DFT results

crystal & symmetry & case & method & remark & result \\
\hline
disilicon dinitride oxide & Cmc21 & interstitial F & DFT-r2SCAN & the spin is unsure; a lower state may be missing & number of unpaired spins in charge state +1 0.0; number of unpaired spins in charge state 0 1; number of unpaired spins in charge state -1 0.0; on-site magnetic moment of F in the 0 charge state, integrated over the PAW sphere 0.36 μ_B \\
N on O's site in amorphous Ga-Zn oxide (Ga:Zn = 5:1) & - & at an O site originally bonded to Ga at 1.80 Å, Ga at 1.83 Å, Zn at 2.03 Å & DD-PBE0 & a learned potential made the glass; not checked against measurements, and a related check on crystals missed; a single hole may be bound too weakly; one site in one model & correlation energy U including structural relaxation 0.01 eV \\
reduced-density amorphous InGaZnO4 (ρ = 5.24 g cm⁻³) & - & In atom (neighbours O at 2.13, 2.15, 2.17, 2.18, 2.22 and 2.45 Å; nearest metal In at 3.22 Å; 4.48 Å from the defect) at an O vacancy (charge +1; the missing O was bonded to 2 In and 1 Zn; nearest metals In at 2.0 Å, In at 2.0 Å, Zn at 2.2 Å, Zn at 3.1 Å and Ga at 3.1 Å) & HSE06 on r²SCAN geometries & a learned potential made the glass; this form is never the stable one in HSE06 & atomic s spin population ρs in the PAW sphere 0.003 electrons; spin-up minus spin-down p occupancy of the atom's PAW sphere 0.001 electrons; local d spin magnetization in the PAW sphere 0.000 electrons \\
α-quartz SiO2 & P3221 & interstitial O, charge -1, C1 symmetry, atom: the defect's O, with 2 Si and 1 O as neighbours & RPBE at r²SCAN's lattice & - & Einstein wavenumber ν̃_E in the stiffest direction with the remaining atoms held fixed 640 1/cm \\
the reaction SiH4* → SiH3* + H* on Mo(321) & - & - & harmonic transition-state theory on r²SCAN+rVV10//rev-vdW-DF2 & the same calculation in rev-vdW-DF2 missed its lab check on barriers; the path may rise further; it probably has a faster way to split; only an estimate, as no saddle converged; a reactant or product has no intact minimum & common logarithm of the rate constant of the back reaction in s⁻¹ per site, at 300 °C and unit coverages 2.8 \\
the reaction SiCl4* → SiCl3* + Cl* on Si-terminated C54-TiSi2(111) precovered with 8.8 Si per nm² & - & 1.36 nm² cell & optB88-vdW//rev-vdW-DF2 & the same calculation in rev-vdW-DF2 missed its lab check on clean surfaces' barriers; DFT didn't follow the whole path; it binds differently on the clean surface & transition-state energy relative to that on the clean surface, both referenced to the gas phase -0.02 eV \\
gas-phase reaction [ZnCl(SH)]2 → 2 ZnCl(SH) & - & - & ωB97M-V//PBE0-D3(BJ) & not checked against measurements & enthalpy of dissociation at 298 K 94.6 kJ mol⁻¹; Gibbs free energy of reaction at 298 K and 1 bar 43 kJ mol⁻¹; Gibbs free energy of reaction at 500 K and 1 bar 7 kJ mol⁻¹; Gibbs free energy of reaction at 700 K and 1 bar -29 kJ mol⁻¹ \\
(-111)-oriented monoclinic HfO2 after surface hydroxylation (2.3 × 10¹⁴ terminal and 2.3 × 10¹⁴ bridging OH groups/cm²) & - & Sn atom (in C8H25N4Sn; bonded to 4 N, and to 2 O of the surface) of reacted Sn(NMe2)4 (turned into C8H25N4Sn (with H from the slab, on Hf and O)), adsorbed at a surface density of 0.76 × 10¹⁴ per cm² & PBEsol ΔSCF on r²SCAN+rVV10 geometries & not checked against measurements; other products may be lower & core-level Sn 3d5/2 binding-energy shift (relative to Sn bonded to 4 N in gaseous Sn(NMe2)4) 0.32 eV \\
acetylacetone (enol) adsorbed on β-Si3N4(0001) with 6.0 F and 6.0 NH per nm² & - & associative (non-dissociative) adsorption at 0.67 nm⁻² & r²SCAN+rVV10 & - & closest nonbonded contact between adsorbate H and surface F 2.23 Å; largest O-H bond length change upon adsorption -0.023 Å \\
Hf0.5Zr0.5O2:Mg (3.12 cat%) in the monoclinic P21/c phase with compensating V_O on 1.56% of sites & - & film constrained in plane to the (111) net of the polar phase, biaxially strained by +2%, own lowest-energy orientation, alloy modeled by one Zr16Hf15MgO63 SQS & r²SCAN+rVV10 & not checked against measurements & orientationally averaged static dielectric constant, clamped cell 19.5; static permittivity normal to the film at fixed strain, with its long axis at about 55° to the film's normal, its twofold axis at about 55° to the film's normal and the normal within its obtuse angle 20.5; ⟨ε∞⟩ 4.81; ε_min^S (static, smallest principal value) 16.6; intermediate principal static κ at fixed strain 20.5; highest principal static relative permittivity at constant strain 21.3 \\
BF3 adsorbed on Si(100)-(2×1), with one F on each dimer atom & - & coverage 0.85 per nm², intact & r²SCAN+rVV10 & - & closest nonbonded contact between adsorbate B and surface F 2.39 Å; largest B-F bond length change upon adsorption 0.017 Å \\
amorphous TiO2 network & - & one Ar atom, guest in the most stable position of one cell, its centre 2.11 Å from the nearest atom of the empty glass, nearest guest–host pair Ar–O at 2.61 Å & r²SCAN on r²SCAN+rVV10 geometries & not checked against measurements; a learned potential made the glass & energy of solution from the gas phase (negative if energetically favourable) 1.47 eV \\